DFT results

compound  case  functional  remark  energy relative to AbbA BccB stacking [meV per unit cell]  interlayer spacing between the facing atomic planes [Å]  electrostatic potential step (vacuum above minus below) [mV]
a bilayer of GaSe-type GaInTe2 (Te-Ga-In-Te from the bottom) in AbbA AbbA stacking  sites lettered from the bottom, anions in capitals  LDA  not checked against measurements  95.76  4.097  -168.4